DFT results

Compound & Space group & Method & Result \\
\hline
orthorhombic indium vanadate(011) surface & - & r²SCAN & surface energy σ 0.72 J/m2 \\
orthorhombic Y2W3O12 & Pbcn & Meep, on r2SCAN with the gap of HSE06 & wire grid polarizer contrast ratio at 193 nm 5.5 dB; wire-grid polarizer transmittance at 193 nm 65 % \\